{"compound": "β-Si₃N₄", "system": "potassium at the silicon position", "method": "r2SCAN", "remark": "this charge state isn't settled", "distance between K and its nearest neighbor N in the -3 charge state [Å]": 2.43, "off-center displacement of K (charge state -3) [Å]": 2.33}